Within PBEsol on HSE06 geometries, a complex of hafnium-site indium and a vacant oxygen site in monoclinic hafnium oxide (charge +2, spin 1/2, on the O site with 3 Hf at a mean 2.08 Å, about C1 symmetry, nucleus: Hf with 7 O at 2.03 to 2.23 Å, 2.19 Å from the atom with the most spin) (remark: the isotropic part lacks core polarization) is found to have an isotropic ¹⁷⁷Hf hyperfine coupling a of -9.61 MHz and an axial ¹⁷⁷Hf hyperfine coupling b (A∥ = a + 2b) of 0.27 MHz.